Simulation summary

Crystal & Symmetry & Case & Method & Remark & Result \\
\hline
NiCuSn4 & P4/mmm, #123 & - & MACE-MPA-0 (machine-learned potential) & - & Hill shear modulus 15.27 GPa; isotropic Young's modulus in the Voigt–Reuss–Hill (VRH) scheme 42.67 GPa; elastic tensor component C11 91.55 GPa; elastic tensor component C12 70.69 GPa; elastic tensor component C13 46.28 GPa; elastic tensor component C33 110.8 GPa \\
Ti4CO2N & P4/mmm, #123 & SL with (m, n) = (1, 1) & SevenNet-0 (machine-learned potential) & - & Hill shear modulus 66.88 GPa; isotropic Young's modulus in the Voigt–Reuss–Hill (VRH) scheme 181.8 GPa; elastic tensor component C11 278.0 GPa; elastic tensor component C12 216.4 GPa; elastic tensor component C13 127.5 GPa; elastic tensor component C33 445.7 GPa \\
Cs3CuAgI & P4/mmm, #123 & SL with (m, n) = (1, 1) & MACE-MPA-0 (machine-learned potential) & - & Hill shear modulus 4.25 GPa; isotropic Young's modulus in the Voigt–Reuss–Hill (VRH) scheme 11.01 GPa; elastic tensor component C11 20.89 GPa; elastic tensor component C12 4.26 GPa; elastic tensor component C13 3.54 GPa; elastic tensor component C33 16.91 GPa \\
AlAg & P-3m1, #164 & SL with (m, n) = (2, 2) & EAM (force field) & doubtful: it relaxed to a cell whose proportions differ from the given one's by over 8% & Hill shear modulus 27.90 GPa; isotropic Young's modulus in the Voigt–Reuss–Hill (VRH) scheme 76.12 GPa; ν (Hill average) 0.364; longitudinal wave velocity of the polycrystalline aggregate 4.452 km s⁻¹; v_t (polycrystal) 2.057 km s⁻¹; Debye temperature (elastic) 268.4 K \\
TiNbCoNiCu2 & P-3m1, #164 & SL with (m, n) = (2, 2) & MACE-MPA-0 (machine-learned potential) & - & Hill shear modulus 46.50 GPa; isotropic Young's modulus in the Voigt–Reuss–Hill (VRH) scheme 127.4 GPa; elastic tensor component C11 267.3 GPa; elastic tensor component C12 138.0 GPa; elastic tensor component C13 92.74 GPa; elastic tensor component C33 285.7 GPa \\
MnFe2Ge & P4/mmm, #123 & - & PET-OMat-S (machine-learned potential) & - & Hill shear modulus 67.41 GPa; isotropic Young's modulus in the Voigt–Reuss–Hill (VRH) scheme 178.3 GPa; elastic tensor component C11 223.3 GPa; elastic tensor component C12 161.9 GPa; elastic tensor component C13 138.1 GPa; elastic tensor component C33 197.0 GPa \\
Ni4Au & Immm, #71 & - & MACE-MPA-0 (machine-learned potential) & - & Hill shear modulus 66.40 GPa; isotropic Young's modulus in the Voigt–Reuss–Hill (VRH) scheme 177.2 GPa; ν (Hill average) 0.334; longitudinal wave velocity of the polycrystalline aggregate 4.801 km s⁻¹; v_t (polycrystal) 2.395 km s⁻¹; Debye temperature (elastic) 345.8 K \\
ordered PbSi2.5Ge2.5 & P-1, #2 & SL with (m, n) = (2, 2) & PET-OMat-S (machine-learned potential) & - & Hill shear modulus 34.61 GPa; isotropic Young's modulus in the Voigt–Reuss–Hill (VRH) scheme 86.00 GPa; ν (Hill average) 0.242; longitudinal wave velocity of the polycrystalline aggregate 4.471 km s⁻¹; v_t (polycrystal) 2.607 km s⁻¹; Debye temperature (elastic) 294.6 K \\
Sc4Te2SeS & R3m & 1 + 1 superlattice & PET-OMAD-S (machine-learned potential) & - & Hill shear modulus 50.00 GPa; isotropic Young's modulus in the Voigt–Reuss–Hill (VRH) scheme 124.0 GPa; elastic tensor component C11 134.4 GPa; elastic tensor component C12 37.73 GPa; elastic tensor component C13 56.94 GPa; elastic tensor component C33 148.6 GPa \\
BaSrCd2Bi2H2 & P4mm, #99 & SL with (m, n) = (1, 1) & PET-OMAD-S (machine-learned potential) & - & Hill shear modulus 19.93 GPa; isotropic Young's modulus in the Voigt–Reuss–Hill (VRH) scheme 50.26 GPa; maximum zone-centre phonon frequency ω_max of the modelled cell 717.2 cm^-1; ν (Hill average) 0.261; longitudinal wave velocity of the polycrystalline aggregate 2.857 km s⁻¹; v_t (polycrystal) 1.625 km s⁻¹ \\
Sr2CeZrN4 & P2/m, #10 & SL with (m, n) = (1, 1) & PET-OMat-S+D3(BJ) (machine-learned potential) & - & Hill shear modulus 82.08 GPa; isotropic Young's modulus in the Voigt–Reuss–Hill (VRH) scheme 205.6 GPa; ν (Hill average) 0.252; longitudinal wave velocity of the polycrystalline aggregate 6.345 km s⁻¹; v_t (polycrystal) 3.652 km s⁻¹; Debye temperature (elastic) 483.2 K \\
Sr4AgAuO4F2 & C2/m, #12 & - & SevenNet-l3i5 (machine-learned potential) & - & Hill shear modulus 15.52 GPa; isotropic Young's modulus in the Voigt–Reuss–Hill (VRH) scheme 42.62 GPa; maximum zone-centre phonon frequency ω_max of the modelled cell 517.0 cm^-1; ν (Hill average) 0.373; longitudinal wave velocity of the polycrystalline aggregate 3.806 km s⁻¹; v_t (polycrystal) 1.712 km s⁻¹ \\